Task: estimate the DFT-r2SCAN result for V10Ge3Si3 (Fmm2).
Answer: plasma energy ħω_p 1.32 eV, rms electron group velocity at EF 1.74 ×10⁵ m/s, resistivity–mean free path product (ρλ) 54.4 ×10⁻¹⁶ Ω m², ωp,min 1.27 eV, largest principal value of ωp 1.38 eV and ρ × λ (best axis) 52.4 ×10⁻¹⁶ Ω m²

Task: estimate the r2SCAN+U+rVV10 result for Cl1 I1 Mn1 (P21/c).
Answer: average electron effective mass 1.70 mₑ

Q: What does DFT-r2SCAN give for VFeZn (I4mm)?
A: The plasma energy ħω_p is 3.39 eV, the rms electron group velocity at EF is 2.89 ×10⁵ m/s, the resistivity–mean free path product (ρλ) is 13.7 ×10⁻¹⁶ Ω m², the ωp,min is 2.59 eV, the largest principal value of ωp is 3.73 eV and the ρ × λ (best axis) is 11.9 ×10⁻¹⁶ Ω m².

Task: estimate the DFT-r2SCAN result for Ba2 Bi1 O5 Zn1 (Cmc21).
Answer: plasma energy ħω_p 1.36 eV, rms electron group velocity at EF 2.74 ×10⁵ m/s, resistivity–mean free path product (ρλ) 75.4 ×10⁻¹⁶ Ω m², ωp,min 0.36 eV, largest principal value of ωp 2.22 eV and ρ × λ (best axis) 28.9 ×10⁻¹⁶ Ω m²